Simulation summary

## K2TlYCl6 (potassium thallium yttrium chloride) [P21/c]
r2SCAN+rVV10 results
electrons per atom (filled shells, K 3p): 6.0
band centre from the valence band top (filled shells, K 3p): -11.76 eV
electrons per atom (filled shells, Tl 6s): 1.9
band centre from the valence band top (filled shells, Tl 6s): -2.76 eV
electrons per atom (filled shells, Tl 6p): 0.7
electrons per atom (filled shells, Y 4d): 1.6

## Rb2CdZn2O4 (rubidium cadmium zinc oxide) [C2/m]
r²SCAN results
electrons per atom (filled shells, Rb 4p): 6.0
band centre from the valence band top (filled shells, Rb 4p): -10.60 eV
electrons per atom (filled shells, Cd 4d): 9.9
band centre from the valence band top (filled shells, Cd 4d): -7.26 eV
electrons per atom (filled shells, Zn 3d): 9.9
band centre from the valence band top (filled shells, Zn 3d): -5.22 eV

## BaCu2Ga2 intermetallic [I4/mmm]
r²SCAN results
electrons per atom (filled shells, Ga 4p): 2.7
band centre from the Fermi level (filled shells, Ga 4p): -2.28 eV

## Y5Ru4Si14 (yttrium ruthenium silicide) [P21/c]
r²SCAN results
electrons per atom (filled shells, Y 4d): 2.2
band centre from the Fermi level (filled shells, Y 4d): -2.81 eV
electrons per atom (filled shells, Ru 4d): 7.5
band centre from the Fermi level (filled shells, Ru 4d): -2.80 eV
electrons per atom (filled shells, Si 3p): 2.8
band centre from the Fermi level (filled shells, Si 3p): -3.47 eV

## Ag(BF4)F [P4/n]
r²SCAN results
electrons per atom (filled shells, Ag 4d): 9.3
band centre from the valence band top (filled shells, Ag 4d): -1.89 eV
electrons per atom (filled shells, B 2p): 0.8
band centre from the valence band top (filled shells, B 2p): -5.78 eV
electrons per atom (filled shells, F 2p): 5.6
band centre from the valence band top (filled shells, F 2p): -3.40 eV

## Zr3P (zirconium phosphide) [Pnma]
r²SCAN results
electrons per atom (filled shells, Zr 4d): 3.1
band centre from the Fermi level (filled shells, Zr 4d): -1.66 eV
electrons per atom (filled shells, P 3p): 3.7
band centre from the Fermi level (filled shells, P 3p): -4.11 eV

## TaFe5Al4 intermetallic [P4/mmm]
r²SCAN results
electrons per atom (filled shells, Ta 5d): 4.0
band centre from the Fermi level (filled shells, Ta 5d): -2.98 eV
electrons per atom (filled shells, Fe 3d): 6.9
band centre from the Fermi level (filled shells, Fe 3d): -2.29 eV
electrons per atom (filled shells, Al 3p): 2.4
band centre from the Fermi level (filled shells, Al 3p): -4.08 eV

## Au2InSn [Pm]
r²SCAN results
electrons per atom (filled shells, Sn 5s): 1.7
band centre from the Fermi level (filled shells, Sn 5s): -7.04 eV
electrons per atom (filled shells, Sn 5p): 2.5
band centre from the Fermi level (filled shells, Sn 5p): -3.70 eV

## CaMnIn4Se8 (calcium manganese indium selenide) [R3m]
r2SCAN+rVV10 results
electrons per atom (filled shells, Mn 3d): 5.3
band centre from the Fermi level (filled shells, Mn 3d): -2.92 eV
electrons per atom (filled shells, In 5s): 1.0
band centre from the Fermi level (filled shells, In 5s): -6.29 eV
electrons per atom (filled shells, In 5p): 1.6
electrons per atom (filled shells, Se 4p): 4.7

## RuPS [P21]
r²SCAN results
electrons per atom (filled shells, Ru 4d): 7.2
band centre from the valence band top (filled shells, Ru 4d): -2.56 eV
electrons per atom (filled shells, P 3p): 3.3
band centre from the valence band top (filled shells, P 3p): -3.71 eV
electrons per atom (filled shells, S 3p): 4.3
band centre from the valence band top (filled shells, S 3p): -4.54 eV

## Mg2NiZn2 intermetallic [C2/c]
r²SCAN results
electrons per atom (filled shells, Ni 3d): 9.1
band centre from the Fermi level (filled shells, Ni 3d): -1.60 eV
electrons per atom (filled shells, Zn 3d): 10
band centre from the Fermi level (filled shells, Zn 3d): -7.63 eV

## Mo6ZnSi (molybdenum zinc silicide) [Pm-3]
r²SCAN results
electrons per atom (filled shells, Mo 4d): 5.3
band centre from the Fermi level (filled shells, Mo 4d): -2.77 eV
electrons per atom (filled shells, Zn 3d): 9.9
band centre from the Fermi level (filled shells, Zn 3d): -7.31 eV
electrons per atom (filled shells, Si 3p): 2.8
band centre from the Fermi level (filled shells, Si 3p): -4.21 eV

## IrInGa2 [Cmcm]
r²SCAN results
electrons per atom (filled shells, Ir 5d): 8.1
band centre from the Fermi level (filled shells, Ir 5d): -3.10 eV
electrons per atom (filled shells, In 5s): 1.1
band centre from the Fermi level (filled shells, In 5s): -5.59 eV
electrons per atom (filled shells, In 5p): 1.7
band centre from the Fermi level (filled shells, In 5p): -4.47 eV

## CaAg2Au4Ga [R-3m]
r²SCAN results
electrons per atom (filled shells, Ga 4p): 2.6
band centre from the Fermi level (filled shells, Ga 4p): -3.89 eV

## Sc3Mg3IrGe2 (scandium magnesium iridium germanide) [P-62m]
r²SCAN results
electrons per atom (filled shells, Ge 4p): 3.8
band centre from the Fermi level (filled shells, Ge 4p): -2.35 eV

## LaSn3S6 (lanthanum tin sulfide) [P21/m]
r2SCAN+rVV10 results
electrons per atom (filled shells, S 3p): 4.6
band centre from the Fermi level (filled shells, S 3p): -3.39 eV

## Cs2Cu3ZnF12 (cesium copper zinc fluoride) [R-3m]
r²SCAN results
electrons per atom (filled shells, Cs 5p): 6.0
band centre from the Fermi level (filled shells, Cs 5p): -6.49 eV
electrons per atom (filled shells, Cu 3d): 8.8
band centre from the Fermi level (filled shells, Cu 3d): -3.90 eV
electrons per atom (filled shells, Zn 3d): 9.9
band centre from the Fermi level (filled shells, Zn 3d): -4.14 eV

## BiInSe3 (bismuth indium selenide) [Cmc21]
r2SCAN+rVV10 results
electrons per atom (filled shells, Bi 6s): 1.9
band centre from the valence band top (filled shells, Bi 6s): -10.09 eV
electrons per atom (filled shells, Bi 6p): 2.3
electrons per atom (filled shells, In 5s): 1.0
band centre from the valence band top (filled shells, In 5s): -5.67 eV
electrons per atom (filled shells, In 5p): 1.6

## PuIr3B2 (plutonium iridium boride) [P6/mmm]
r²SCAN results
electrons per atom (filled shells, B 2p): 2.5
band centre from the Fermi level (filled shells, B 2p): -5.56 eV

## Mg4PdIn intermetallic [I4/mcm]
r²SCAN results
electrons per atom (filled shells, Pd 4d): 9.6
band centre from the Fermi level (filled shells, Pd 4d): -3.62 eV
electrons per atom (filled shells, In 5s): 1.5
band centre from the Fermi level (filled shells, In 5s): -6.17 eV
electrons per atom (filled shells, In 5p): 3.6
band centre from the Fermi level (filled shells, In 5p): -2.55 eV

## NaLi(NO3)2 [C2/c]
r²SCAN results
electrons per atom (filled shells, N 2p): 1.8
band centre from the valence band top (filled shells, N 2p): -7.72 eV
electrons per atom (filled shells, O 2p): 4.5
band centre from the valence band top (filled shells, O 2p): -3.08 eV

## Sr2Pd4InBi3 intermetallic [P-4m2]
r2SCAN+rVV10 results
electrons per atom (filled shells, Pd 4d): 9.4
band centre from the Fermi level (filled shells, Pd 4d): -3.07 eV
electrons per atom (filled shells, In 5s): 1.3
band centre from the Fermi level (filled shells, In 5s): -5.60 eV
electrons per atom (filled shells, In 5p): 2.2
band centre from the Fermi level (filled shells, In 5p): -2.65 eV

## CsK2GaBi2 intermetallic [Ibam]
r2SCAN+rVV10 results
electrons per atom (filled shells, Ga 4p): 2.0
electrons per atom (filled shells, Bi 6s): 1.7
band centre from the valence band top (filled shells, Bi 6s): -10.11 eV
electrons per atom (filled shells, Bi 6p): 4.1
band centre from the valence band top (filled shells, Bi 6p): -1.21 eV

## Cu3CrTe2S2 [Cmm2]
r²SCAN results
electrons per atom (filled shells, Cu 3d): 9.7
band centre from the Fermi level (filled shells, Cu 3d): -2.70 eV
electrons per atom (filled shells, Cr 3d): 5.1
band centre from the Fermi level (filled shells, Cr 3d): -2.53 eV
electrons per atom (filled shells, Te 5s): 1.8
band centre from the Fermi level (filled shells, Te 5s): -11.52 eV

## C9H6N2S [P-1]
r2SCAN+rVV10 results
electrons per atom (filled shells, S 3p): 3.8
band centre from the valence band top (filled shells, S 3p): -3.36 eV

## K3Na3PuI8 (potassium sodium plutonium iodide) [R-3m]
r2SCAN+U results
electrons per atom (filled shells, K 3p): 6.0
band centre from the valence band top (filled shells, K 3p): -15.91 eV
electrons per atom (filled shells, Pu 6d): 1.4
electrons per atom (filled shells, Pu 5f): 6.0
band centre from the valence band top (filled shells, Pu 5f): -0.34 eV
electrons per atom (filled shells, I 5p): 5.6

## Ca4Cu3Sb8 (calcium copper antimonide) [P-4m2]
r2SCAN+rVV10 results
electrons per atom (filled shells, Cu 3d): 9.8
band centre from the Fermi level (filled shells, Cu 3d): -3.37 eV
electrons per atom (filled shells, Sb 5s): 1.8
band centre from the Fermi level (filled shells, Sb 5s): -9.16 eV
electrons per atom (filled shells, Sb 5p): 3.9
band centre from the Fermi level (filled shells, Sb 5p): -2.52 eV

## Ba2AuZn3Al4 [P-4m2]
r²SCAN results
electrons per atom (filled shells, Ba 5p): 6.0
band centre from the Fermi level (filled shells, Ba 5p): -13.26 eV
electrons per atom (filled shells, Au 5d): 9.6
band centre from the Fermi level (filled shells, Au 5d): -5.15 eV
electrons per atom (filled shells, Zn 3d): 10
band centre from the Fermi level (filled shells, Zn 3d): -7.34 eV

## CsNbO(SO4)2 [Pnma]
r²SCAN results
electrons per atom (filled shells, O 2p): 4.8
band centre from the valence band top (filled shells, O 2p): -2.69 eV

## VRuRhGa intermetallic [P4mm]
r²SCAN results
electrons per atom (filled shells, Ga 4s): 1.0
band centre from the Fermi level (filled shells, Ga 4s): -8.07 eV
electrons per atom (filled shells, Ga 4p): 2.2
band centre from the Fermi level (filled shells, Ga 4p): -4.49 eV

## Y3ScAu4 [P4/mmm]
r²SCAN results
electrons per atom (filled shells, Y 4d): 2.1
band centre from the Fermi level (filled shells, Y 4d): -2.63 eV
electrons per atom (filled shells, Sc 3d): 1.8
band centre from the Fermi level (filled shells, Sc 3d): -2.36 eV
electrons per atom (filled shells, Au 5d): 9.6
band centre from the Fermi level (filled shells, Au 5d): -5.08 eV

## Cu2Au6Ge (copper gold germanide) [C2/m]
r²SCAN results
electrons per atom (filled shells, Cu 3d): 9.8
band centre from the Fermi level (filled shells, Cu 3d): -2.48 eV
electrons per atom (filled shells, Au 5d): 9.7
band centre from the Fermi level (filled shells, Au 5d): -4.70 eV
electrons per atom (filled shells, Ge 4s): 1.7
band centre from the Fermi level (filled shells, Ge 4s): -8.63 eV